Task: estimate the HSE12s result for monoclinic Ca2MnBr6 (#12).
Answer: conduction-band effective mass 0.36 m_0

Task: estimate the r2SCAN result for a (1 0 0)-oriented orthorhombic AlB2PAs2 surface (#44) (thickness t = 3.5 Å).
Answer: specific surface energy 0.8 J/m^2

Q: What does r2SCAN give for a neutral vacant Si site in tetragonal TiCuGeSi (#129) (simulation box of 32 atoms)?
A: The DOS within ~0.4 eV of E_F is 0.459 states/eV per atom.

Q: What does PET-OMat-S (machine-learned potential) give for the (100) surface of CoNiSi4 (Pmmn) (3.8 Å film)?
A: The specific surface energy is 1.5 J/m^2.

Task: estimate the rev-vdW-DF2 result for triclinic ordered TaTe4I0.5Cl0.5 (#1).
Answer: calculated band gap E_g 0.3 eV

Task: estimate the r2SCAN+SOC result for a neutral Ta vacancy in Hf2Ta2C3N (Pmmm) (32-atom cell).
Answer: DOS within ~0.4 eV of E_F 0.207 states/eV per atom

Q: What does PBEsol give for orthorhombic BaAg2VS4 (#23)?
A: The net magnetization is 0.1 μB per atom.

Task: estimate the HSE06 result for the (010) surface of Cu2CdGeS3Te (Cm) (15.8 Å film).
Answer: electron affinity 4.2 eV